DFT results

Within r2SCAN meta-GGA, Zr₃Ca₅Ge₆SiTeO₂₈ in P1 is found to have a magnetic moment of 0.00 Bohr magnetons per atom.
Within r2SCAN meta-GGA, RuNaRbO₄ in Pnna is found to have an atomic volume of 15.1 Å³/atom.
ordered LaFe₂Ge₁.₅Si₀.₅ in Amm2 was studied in r2SCAN meta-GGA, where its modulus of rigidity equals 56 GPa and its elastic modulus equals 141 GPa.
Cu₁₁O₁₆As₂ in P1̄ was studied in r2SCAN meta-GGA, where its modulus of rigidity equals 36 GPa and its elastic modulus equals 99 GPa.
Zr2IrSn in Amm2 was studied in r2SCAN meta-GGA, where its ρ_calc equals 9.79 g/cc, its ΔE vs. competing phases equals 117 meV per atom, its E_coh per atom equals 6.13 eV atom⁻¹ and its density of states at the Fermi level equals 0.60 per eV per atom.
Within r2SCAN meta-GGA, Fe₅Mn₄ in I4/mmm is found to have an atomic volume of 12.9 Å³/atom.
Within DFT (PBEsol), Zn₂MnNb₃C in Fd3̄m is found to have an atomic volume of 13.8 Å³/atom.
Within HSE06 hybrid DFT, Cu₃SiO₄ in C2 is found to have a magnetic moment of 0.00 Bohr magnetons per atom.
Within r2SCAN+rVV10, a (0001) slab of Sn₂Pd₃S₂ in R3̄m is found to have a work function Φ of 4.91 eV.
Within r2SCAN meta-GGA, Al₂Mn₃Si₄ in Cmcm is found to have a ρ_calc of 4.74 g/cc, a ΔE vs. competing phases of 27 meV per atom, an E_coh per atom of 4.21 eV atom⁻¹ and a density of states at the Fermi level of 0.24 per eV per atom.
Within r2SCAN meta-GGA, vanadium(IV) oxide in P2₁/c is found to have a ρ_calc of 4.18 g/cc, a ΔE vs. competing phases of 31 meV per atom and an E_coh per atom of 6.06 eV atom⁻¹. Experimentally, it has a density of 4.65 g/cm³ (monoclinic, X-ray density) and a cohesive energy of 5.96 eV per atom (heats of formation).
Within r2SCAN+DMFT at 600 K with a fixed double counting, paramagnetic, ZnNi₃Fe₂ in Cmmm (double counting: fixed, bands: r2scan, kelvin: 600) is found to have an Eg (DMFT, paramagnetic) of 0.0 eV, a largest dynamically screened local magnetic moment along a single axis in the paramagnetic phase (DMFT) of 2.30 μ_B and a largest equal-time local moment along one axis in DMFT of 2.59 μ_B.
Within r2SCAN meta-GGA, GaYSrTe₄ in P2/c is found to have a ΔEf of -1.25 eV atom⁻¹.
Within r2SCAN+rVV10, MgLi₂As₂ in P31m is found to have a magnetic moment of 0.00 Bohr magnetons per atom.
Within r2SCAN+U, Na6Mn3Si2O10 in P1 is found to have a maximum magnetic moment on an individual atom of 4.02 μ_B, a saturation magnetisation μ_0M_s of 0.20 T and an energy by which FM order is favored over the best competing order of -114 meV per magnetic atom.
TiTbLa₂O₆ in Cmc2₁ was studied in r2SCAN+U, where its ρ_calc equals 6.29 g/cc and its ΔE vs. competing phases equals 91 meV per atom.
Within DFT (PBEsol), a (130) slab of AlV₄C₄ in I4/m is found to have a surface energy per unit area of 1.76 J/m2.
Fe₂CuAgSe₄ in I4̄ was studied in r2SCAN meta-GGA, where its bulk modulus equals 64 GPa.
Mg3In4Te9 in C2 (light: sun, lifetime: 1, gap: HSE06, bands: semilocal) was studied in AMSET (on r2SCAN's bands), where its μn in the cell equals 214.1 cm2/V·s and its μp in the cell equals 53.2 cm2/V·s.
GeSeS in C2/m was studied in r2SCAN+rVV10, where its atomic volume equals 27.5 Å³/atom.
Within r2SCAN meta-GGA, VTi₃Mg₂N₆ in P2/c is found to have a ΔEf of -1.59 eV atom⁻¹.
Within r2SCAN+rVV10, a (011) slab of AgSbTe in P2/c is found to have a work function Φ of 4.74 eV.
Within r2SCAN+U, Fe2W2O9 in Cmc21 is found to have an atomic volume of 14.0 Å³/atom.
Within r2SCAN meta-GGA, ScMg2Si2 in C2/m is found to have a ΔEf of -0.23 eV atom⁻¹.
TiV2Co9 in P-3m1 (double counting: fixed, bands: r2scan, kelvin: 600) was studied in r2SCAN+DMFT at 600 K with a fixed double counting, where its magnetic-ion share of the DMFT DOS at the gap edge where that share is smaller (0 if gapless or if a wide band sets the gap) equals 0.00 %.
Within r2SCAN+U, V₃AsO₈ in P4̄2₁m is found to have a maximum magnetic moment on an individual atom of 1.19 μ_B, a saturation magnetisation μ_0M_s of 0.09 T, an abs(P(EF)) of 9 % and an energy by which FM order is favored over the best competing order of -15 meV per magnetic atom.
Within r2SCAN meta-GGA, Ni₂CoGe₂ in Pmma is found to have a ΔEf of -0.19 eV atom⁻¹.
LuFe2CrO6 in P1 was studied in r2SCAN+U, where its modulus of rigidity equals 91 GPa and its elastic modulus equals 238 GPa.
SrCrSb in P4/nmm (couplings: orders-hse06, transition: Néel, kelvin: 300) was studied in UppASD on a fit to orders in HSE06, where its frequency at the top of the magnon spectrum at 300 K equals 31.1 THz, its magnon linewidth at the top of the spin-wave spectrum (300 K) equals 1.5 THz and its T_N used for spin dynamics equals 799 K.
AgLi₂F₆ in P2₁/c was studied in r2SCAN meta-GGA, where its modulus of rigidity equals 14 GPa and its elastic modulus equals 38 GPa.
Within r2SCAN+rVV10, ZnGe3Sb2 in Pmma is found to have a modulus of rigidity of 34 GPa and an elastic modulus of 85 GPa.
Ru₂TiO₆ in P4₂/mnm was studied in r2SCAN meta-GGA, where its ΔEf equals -1.86 eV atom⁻¹.